- SrCdGe (P-6m2, #187): DFT-PBEsol single-crystal elastic constant C13 21.78 GPa, single-crystal elastic constant C33 50.87 GPa, single-crystal elastic constant C44 22.36 GPa, ħω_p (directional average) 3.067 eV, intraband plasma energy for polarisation parallel to the basal plane 3.210 eV, bare c-axis plasma frequency ω_p,c 2.759 eV
- Sr2N (R-3m, #166): DFT-PBEsol single-crystal elastic constant C13 4.77 GPa, single-crystal elastic constant C33 45.26 GPa, single-crystal elastic constant C44 2.44 GPa, isotropic Poisson ratio (VRH) 0.322